DFT results

| Formula | Space group | Method | net magnetic moment μ [μB per atom] |
|---|---|---|---|
| Eu(OH)I | C2/m, #12 | r2SCAN | 1.75 |
| Cs2RbOsO4 | C2 | r2SCAN | 0.12 |
| BaSr2CaZn | P4/mmm, #123 | r2SCAN | 0.02 |
| Sc6In5Ga | Cmmm, #65 | r2SCAN | 0.00 |
| Rb4Y3PuTe8 | R-3m, #166 | r²SCAN+rVV10 | 0.00 |
| MnRhIrPt | Pmmm | r2SCAN | 0.00 |
| AgNiSe2 | R-3m, #166 | r2SCAN | 0.00 |
| SrEuW4O12 | Pmm2, #25 | r²SCAN+U | 0.33 |
| K2Tl2MnO6 | C2/m | r2SCAN | 0.00 |
| Ti6Co5Pd | Immm, #71 | r2SCAN | 0.43 |
| USeI | Pmmn, #59 | r²SCAN+rVV10 | 0.00 |
| MnCo3C | Pm-3m, #221 | r2SCAN | 1.54 |
| Fr2Cu3FeF12 | C2/m, #12 | r²SCAN+U | 0.17 |
| Ca3Ni4Sn4 | I-43m | r2SCAN | 0.13 |
| K5TeO6 | C2/m | r2SCAN | 0.08 |
| NiIBr | P63mc | r²SCAN+U+rVV10 | 0.00 |